Computed values

At the GGA-PBE level, YAgSi in P-62m shows a ρ_calc of 6.186 g/cm3, an average nearest-neighbor distance ⟨dNN⟩ of 2.784 Å, a unit cell dimension a of 7.056 Å, a c-axis length of 4.200 Å and a mean Si–neighbor distance (9 nearest neighbors) of 2.861 Å.

At the LDA level, chalcopyrite copper gallium selenide(110) in I-42d (8.0 Å film) (remark: doubtful: it includes the strain energy of another functional's geometry) shows a surface formation energy of 0.5 J/m².

At the SevenNet-l3i5 (machine-learned potential) level, a substitutional lead impurity at the antimony site in Li2PtSb in F-43m (1 in 8) shows a ΔE_sub of 0.7 eV.

According to GGA-PBEsol, a 2D sheet of Mo3Se4S2 (remark: doubtful: it includes the strain energy of another functional's geometry) has a mixing energy relative to isostructural MoSe2 and MoS2 sheets of -3.301 meV/atom.

At the rev-vdW-DF2 level, GeBiSbTe4 in R3m shows a unit cell dimension a of 4.315 Å and a c-axis length of 41.53 Å.

At the GGA-PBEsol level, a substitutional gallium impurity at the aluminum site in RuCuAl2 in P4/mmm (1 in 16) shows a unit cell dimension a of 3.042 Å, a c-axis length of 5.642 Å, an average distance from the impurity site to the 14 nearest atoms of 2.748 Å and a relative change in volume per atom of 0.058 %.

According to AM05, beta-TaNO(010) in P2_1/c (7.5 Å film) (remark: doubtful) has a work function φ of 3.2 eV.

According to GGA-PBE, a (11-20) slab of iron monoantimonide (FeSb) in P6_3/mmc (6.0 Å film) has a magnetization M of 1.0 μB/atom.